DFT results

DFT-PBEsol gives CaSe4Y2 [Fd-3m, No. 227] a heat of formation of -1.88 eV per atom. DFT-PBE gives LiSbSeS [Pm] a heat of formation of -0.63 eV per atom. DFT (r2SCAN) predicts that B2Rb2S5Se [P21, No. 4] has a heat of formation of -0.84 eV per atom. vdW-DF-cx predicts that In2Ga2PSb3 [Amm2] has a heat of formation of -0.09 eV per atom. PET-MAD-S 1.6 (machine-learned potential) gives Si4TaTi3 [Pmmm, No. 47] a heat of formation of -0.45 eV per atom. MS2 gives Br3H2KO [Pc, No. 7] (remark: doubtful: it includes the strain energy of another functional's geometry) a heat of formation of -1.02 eV per atom. MACE-MPA-0 (machine-learned potential) gives Si6Ta2Zr [C222, No. 21] a heat of formation of -0.48 eV per atom. DFT-PBE predicts that GeSb2SeTe3 [R3m, No. 160] (remark: doubtful: it includes the strain energy of another functional's geometry) has a heat of formation of -0.18 eV per atom. MACE-MPA-0 (machine-learned potential) predicts that Mg3O5Zn2 [C2/m, No. 12] has a heat of formation of -2.28 eV per atom. DFT-PBEsol predicts that GeN4Sn2 [P21/m, No. 11] has a heat of formation of 0.13 eV per atom. DFT (r2SCAN) gives AlBaSi [P-6m2, No. 187] a heat of formation of -0.47 eV per atom. DFT-PBE gives AsFeS [P21/c, No. 14] (remark: doubtful: it includes the strain energy of another functional's geometry) a heat of formation of -0.43 eV per atom.